Q: What does mTASK give for Ge substituting for S in cinnabar (HgS) (P3221) (1 in 12) (remark: doubtful)?
A: The calculated widest band gap in the vicinity of the Fermi level is 0.895 eV.
In the lab, undoped HgS (red HgS, P3121) shows a band gap of 2.1 eV.

Task: estimate the HSE06 result for ordered Nb3In0.5Ga0.5 (Pm-3).
Answer: DOS near E_F (about ±0.4 eV) 0.924 states/eV per atom

Task: estimate the r²SCAN result for a (100)-oriented ordered W0.75Mo0.25C surface (Imm2) (4.3 Å thick).
Answer: calculated energy gap 0.0 eV

Q: What does r²SCAN give for the neutral N vacancy in NNb3Si (Cmcm) (supercell size: 30 atoms, reference: pure elements)?
A: The E_f is 2.4 eV.

Task: estimate the GGA-PBEsol result for the (100) surface of MnFeAl (P4/nmm) (7.0 Å film).
Answer: vacuum work function 3.9 eV

Q: What does r²SCAN+D3(BJ) give for a (11-20)-oriented Ag2Al4Ga surface (R-3m) (7.5 Å thick) (remark: doubtful: it includes the strain energy of another functional's geometry)?
A: The surface energy is 1.1 J/m2.

Q: What does HISS give for a (100)-oriented Fe4P2Sc surface (P4_2/mnm) (10.2 Å thick) (remark: doubtful: it includes the strain energy of another functional's geometry)?
A: The surface energy is 1.7 J/m2.

Task: estimate the r²SCAN result for Co2Pt2Ni3 (R3m).
Answer: cell parameter a 2.614 Å and c-axis lattice parameter 43.69 Å

Task: estimate the MACE-MPA-0 (machine-learned potential) result for Fe2Mn2Ni3 (I4mm).
Answer: formation energy from the elements 0.0 eV/atom

Q: What does AM05 give for an Ag substitutional on Pd in PdSc2 (Fd-3m) (1 in every 8 substituted)?
A: The net spin magnetization integrated over the cell is 0.970 Bohr magnetons and the maximum local spin moment is 0.059 Bohr magnetons.

Q: What does GGA-PBEsol give for Br3ClCs2Mg (Immm)?
A: The static ε_r is 7.

Q: What does r²SCAN give for the (001) surface of Zr6Ru5Pd (Immm) (6.9 Å film)?
A: The DOS near E_F (about ±0.2 eV) is 0.707 states/eV per atom.